Computed values

Compound	Symmetry	Method	Result
C₉H₆OS	Pc	r2SCAN+rVV10 shifted to the HSE06 gap	refractive index for 589 nm light polarised at an angle of 27° to the a-axis 1.65; RI at 589 nm (32° from the c axis) 2.12; refractive index n along [010] at λ = 589 nm 2.41
Sm3MnGaS7	P63	r2SCAN shifted to the HSE06 gap	n_o(589 nm) 2.64; n (E ∥ c, λ = 589 nm) 2.70
BrCl₄Np	P-1	r2SCAN+rVV10 shifted to the HSE06 gap	589 nm refractive index along an indicatrix axis inclined at 59° to b 2.13; RI at 589 nm (34° from the c axis) 2.52; refractive index for 589 nm light polarised at an angle of 28° to the a-axis 2.59
MgO₈P₂V₂	C2/c	r2SCAN+U shifted to the HSE06 gap	refractive index for 589 nm light polarised at an angle of 11° to the a-axis 1.74; refractive index n along [010] at λ = 589 nm 1.75; RI at 589 nm (38° from the c axis) 1.75
CFGdO₃	P-62m	r2SCAN shifted to the HSE06 gap	n_o(589 nm) 1.68; n (E ∥ c, λ = 589 nm) 1.76
AlCuGeTe₄	I-4	r2SCAN+rVV10 shifted to the HSE06 gap	n_o(589 nm) 3.55; n (E ∥ c, λ = 589 nm) 3.31
Cs₂PSe₅	P-1	r2SCAN+rVV10 shifted to the HSE06 gap	589 nm refractive index along an indicatrix axis inclined at 46° to b 2.29; refractive index for 589 nm light polarised at an angle of 40° to the a-axis 2.39; RI at 589 nm (13° from the c axis) 2.63
bismuth magnesium titanate (Bi₂MgTiO₆)	R3	r2SCAN shifted to the HSE06 gap	n_o(589 nm) 2.48; n (E ∥ c, λ = 589 nm) 2.37
C9H20N2O4	Cmc21	r2SCAN+rVV10 shifted to the HSE06 gap	index of refraction along a at a wavelength of 589 nm 1.53; refractive index n along [010] at λ = 589 nm 1.60; n (E ∥ c, λ = 589 nm) 1.62
Mn₂NiTe₂	Ibam	r2SCAN+rVV10 shifted to the HSE06 gap	index of refraction along a at a wavelength of 589 nm 4.70; refractive index n along [010] at λ = 589 nm 4.31; n (E ∥ c, λ = 589 nm) 4.26
ISb₅Sr₈	I-4	r2SCAN+rVV10 shifted to the HSE06 gap	n_o(589 nm) 3.92; n (E ∥ c, λ = 589 nm) 4.01
C₁₂H₁₂CoN₁₀O₁₀S₂	P-1	r2SCAN+rVV10 shifted to the HSE06 gap	refractive index for 589 nm light polarised at an angle of 27° to the a-axis 1.58; 589 nm refractive index along an indicatrix axis inclined at 29° to b 1.67; RI at 589 nm (55° from the c axis) 1.75
O₅SSn	C2/c	r2SCAN shifted to the HSE06 gap	n (λ = 589 nm, E nearly ⊥ bc) 1.68; refractive index n along [010] at λ = 589 nm 1.71; RI at 589 nm (4° from the c axis) 1.74
C₁₀H₂₀I₂N₂O₂Si₂	P2₁/c	r2SCAN+rVV10 shifted to the HSE06 gap	RI at 589 nm (20° from the c axis) 1.70; refractive index for 589 nm light polarised at an angle of 34° to the a-axis 1.78; refractive index n along [010] at λ = 589 nm 1.84
CaP₂	P2₁/c	r2SCAN shifted to the HSE06 gap	index of refraction for 589 nm light polarized perpendicular to the bc-plane 3.33; refractive index n along [010] at λ = 589 nm 3.56; n (E ∥ c, λ = 589 nm) 3.96
CaMnO₄Sn	Imma	r2SCAN+U shifted to the HSE06 gap	index of refraction along a at a wavelength of 589 nm 1.93; refractive index n along [010] at λ = 589 nm 1.89; n (E ∥ c, λ = 589 nm) 1.92
KAlBr6	P1	r2SCAN+rVV10 shifted to the HSE06 gap	RI at 589 nm (27° from the c axis) 1.70; 589 nm refractive index along an indicatrix axis inclined at 31° to b 1.73; refractive index for 589 nm light polarised at an angle of 43° to the a-axis 2.33
Ba₂Ca₃SrTe₆	C2/m	r2SCAN+rVV10 shifted to the HSE06 gap	refractive index n along [010] at λ = 589 nm 2.58; refractive index for 589 nm light polarised at an angle of 45° to the a-axis 2.58; RI at 589 nm (31° from the c axis) 2.60
IrO₆Sr₂Zn	I4/m	r2SCAN shifted to the HSE06 gap	n_o(589 nm) 2.95; n (E ∥ c, λ = 589 nm) 3.16
Ac6MoO12	R-3	r2SCAN shifted to the HSE06 gap	n_o(589 nm) 2.16; n (E ∥ c, λ = 589 nm) 2.10
BrITl	I4/mmm	r2SCAN shifted to the HSE06 gap + spin-orbit coupling	n_o(589 nm) 2.20; n (E ∥ c, λ = 589 nm) 3.60
Ca₂N₅NpTc	Cmc2₁	r2SCAN shifted to the HSE06 gap	index of refraction along a at a wavelength of 589 nm 2.93; refractive index n along [010] at λ = 589 nm 2.94; n (E ∥ c, λ = 589 nm) 2.86
I₆KRb₃Tl₂	C2/m	r2SCAN+rVV10 shifted to the HSE06 gap	n(589 nm, E ⊥ ab) 1.96; refractive index n along [010] at λ = 589 nm 1.97; index of refraction along a at a wavelength of 589 nm 1.97
B-type thulium pyrosilicate	-	r2SCAN shifted to the HSE06 gap	RI at 589 nm (36° from the c axis) 1.77; 589 nm refractive index along an indicatrix axis inclined at 17° to b 1.78; refractive index for 589 nm light polarised at an angle of 39° to the a-axis 1.80